The reaction N-H* + Mo(C6H6)2 → N-Mo(C6H6)(C6H6·H)* on amorphous Si$_{3}$N$_{4}$ with 4.3 NH$_{2}$ and 4.3 NH per 100 Å² of surface (surface cell area 1.16 nm², p = 10 Pa) was studied in transition-state theory on rev-vdW-DF2//r²SCAN+rVV10 (remark: this method missed its lab check on sticking probabilities; a lower path may exist; a structure isn't fully relaxed; an approximate top, which may be no true saddle; its edge-sharing tetrahedra may be unusually reactive; one patch of a glass that a learned potential made; the product can fall back, so it assumes a further step that takes 1 s; the slab has a lower form), where its log10 of the net turnover frequency in s⁻¹ at 150 °C, neglecting competing reactions equals -18.9, its log10 of the net turnover frequency in s⁻¹ at 250 °C, neglecting competing reactions equals -18.0, its log10 of the net turnover frequency in s⁻¹ at 350 °C, neglecting competing reactions equals -17.3 and its log10 of the net turnover frequency in s⁻¹ at 450 °C, neglecting competing reactions equals -16.8.
Within r²SCAN + Landauer transport, the asymmetric 43.2° grain boundary (5 -8 4)/(-10 -2 1) (Σ35) in L12 Al3Lu (remark: this method missed its lab check on pure metals' clean boundaries; a form of nearly equal energy has another resistance) is found to have a specific resistance (resistance × area) of 1.87 fΩ m², a 1 − T̄ for electrons incident from the (5 $\bar{8}$ 4) grain (T̄ = mean transmission probability) of 50.5 %, a 1 − T̄ for electrons incident from the ($\bar{1}$0 $\bar{2}$ 1) grain (T̄ = mean transmission probability) of 52.4 % and a Landauer–Büttiker conductance per unit area of 0.2756 ×10¹⁵ S/m².
gaseous CoO (name: cobalt monoxide) was studied in ωB97M-V//ωB97X-D3(BJ) (remark: not checked against measurements), where its vertical IE equals 8.70 eV, its adiabatic IE equals 8.70 eV and its vertical first electron affinity equals 1.47 eV.
Within DD-r²SCAN, Cd on Si's site in 4H-SiC [P63mc] (in its lowest form at each charge) (remark: not checked against measurements) is found to have a trace of the relaxation volume tensor for q = -2, E$_{F}$ at the VBM of 11.8 Å^3, a relaxation volume ΔV$_{rel}$ of the -2 charge state, Fermi energy at the conduction band edge of 10.9 Å^3, a biaxial strain coefficient of the formation energy ((001) plane, tensile strain positive) in charge state -2, Fermi energy at the valence-band maximum of -245 meV/% and a strain derivative of the defect formation energy under uniaxial tension along [100], charge state -2, Fermi level at the VBM of -98 meV/%.